r2SCAN ΔSCF predicts that C on O's site next to interstitial Li in monoclinic HfO2 in P21/c (charge +1, on the O site with 4 Hf at 2.14 to 2.25 Å, atom: Hf with 6 O at 2.05 to 2.28 Å, 1 C at 2.13 Å and 1 Li at 2.81 Å, 2.1 Å from the defect) (remark: such values missed their lab check, which had only other elements; the frozen core may make Hf's shifts 10 to 20% too large) has a Hf 4f core-level shift relative to the perfect crystal of -0.60 eV, a Hf 4f initial-state CLS vs. defect-free bulk of -0.37 eV and a final-state relaxation contribution to the Hf 4f BE shift from the perfect-lattice value of -0.23 eV.
PBEsol ΔSCF on r2SCAN geometries predicts that a defect pair of a Hf-on-Si substitution and a Mg-on-Si substitution in beta-Si$_{3}$N$_{4}$ in P6$_{3}$/m (charge -2, atom: Hf with 5 N at 1.89 to 2.70 Å, part of the defect) (remark: such values missed their lab check, which had only other elements; the frozen core may make Hf's shifts 10 to 20% too large) has a Hf 4f XPS chemical shift vs. Hf on the Si site (q = 0) of -1.44 eV.